Computed values

formula; space group; theory; E_f [eV atom⁻¹]
tetragonal LaNaTi2O6 (lanthanum sodium titanium oxide); P4/mmm, No. 123; DFT (PBE); -3.1